Calculated properties

Formula & Space group & Method & Remark & Mean electron mass [m_e] \\
\hline
Ca2MgSe3 & P-3m1 & WC & - & 0.41 \\
In$_2$CH$_2$ & P-3m1 & DFT (PBEsol) & - & 0.14 \\
BaAg2SiS4 & I222 & SCAN & - & 0.28 \\
sodium potassium selenide (NaKSe) & R-3m & DFT (r2SCAN) & - & 0.29 \\
barium strontium tin sulfide (Ba$_3$Sr$_2$SnS$_6$) & C2 & GAM & doubtful & 0.54 \\
rubidium sodium iodide (Rb$_3$Na$_2$I$_5$) & Immm & r2SCAN+D3(BJ)-ATM & - & 0.31 \\
TiRb$_2$Cl$_2$Br$_4$ & C2/m & mTASK & doubtful & 4.88 \\
scandium aluminum nitride (Sc$_2$AlN$_3$) & C2/m & DFT (r2SCAN) & - & 0.34 \\
cesium rubidium telluride (CsRbTe) & F-43m & DFT (PBEsol) & - & 0.31 \\
SrZnGa2O5 & C2 & optB88-vdW & - & 0.23 \\
NbNa$_3$S$_2$Se$_2$ & Fmm2 & DFT (r2SCAN) & - & 1.45 \\
In$_2$ZnLi$_2$Se$_4$S & Cm & DFT (r2SCAN) & - & 0.21 \\
Cd$_3$MgGe$_2$O$_8$ & R-3m & DFT (r2SCAN) & - & 0.24 \\
Cs2K3NaH4Br2 & Amm2 & r2SCAN+D4 & - & 0.56 \\
PdCs$_2$H$_3$Cl & Amm2 & DFT (r2SCAN) & - & 0.45 \\
InSiS$_3$ & C2/m & HSE06+D3(BJ) & - & 0.54 \\
Sr2TiPbO6 & C2/m & DFT (r2SCAN) & - & 0.39 \\
scandium indium yttrium nitride (Sc$_2$InYN$_4$) & P2/m & WC & - & 0.27 \\
aluminium orthovanadate & P2/c & r2SCAN+D3(BJ)-ATM & - & 2.01 \\
Al4PAsSb2 & Amm2 & DFT (PBEsol) & - & 0.17 \\
CaHgBr2 & R-3m & DFT-LDA & - & 0.32 \\
HfSn$_4$S$_4$Se$_6$ & P3m1 & MGGAC & - & 0.52 \\
AlPSiSe & P3m1 & rev-vdW-DF2 & - & 0.46 \\
Rb4AuI3 & Cmmm & DFT (r2SCAN) & - & 0.79 \\